Computed values

With GGA-PBE, we obtain for TaW3Ag (space group Cm, monoclinic) an E_form of 0.32 eV atom⁻¹.